* KTe in Pbam: DFT (LDA) calculated direct gap E$_{g}$,dir 0.843 eV